* amorphous InGaZnO4 with a low mass density of 5.53 g cm⁻³, O atom (bonded to 3 In and 1 Zn; 3.99 Å from the defect) at an O vacancy holding one H (charge +1; as H on metal; the missing O was bonded to 3 Ga and 1 Zn; nearest metals Ga at 2.1 Å, Zn at 2.2 Å, Ga at 2.4 Å, Ga at 2.5 Å and Ga at 3.1 Å): r2SCAN meta-GGA (remark: such values missed their lab check; a learned potential made the glass; the structure isn't a minimum in HSE06) ¹⁷O quadrupolar coupling constant C_Q -2.66 MHz, asymmetry parameter η of the electric field gradient tensor 0.33